{"compound": "alpha-alumina", "space_group": "#167", "system": "defect pair of an interstitial H atom and a N atom occupying an O lattice site (H_{i}–N_{O})", "method": "DFT-HSE06", "association energy (EF = Ev + Eg/2, energy released on pairing) [eV]": 2.36, "association energy (n-type limit, EF = Ec, energy released on pairing) [eV]": -0.42, "association energy (neutral defects, energy released on pairing) [eV]": 5.48}